DFT results

crystal & space group & case & functional & Voronoi atomic spin population ρ [electrons] \\
\hline
monoclinic HfO2 & P21/c & S on O's site next to interstitial Cu, charge +2, spin 1/2, on the O site with 3 Hf at a mean 2.08 Å, about C1 symmetry, nucleus: Cu with 3 O at 1.91 to 1.95 Å, 1 S at 2.25 Å and 2 Hf at 2.60 to 2.61 Å, part of the defect and with the most spin & r²SCAN on HSE06 geometries & 0.492 \\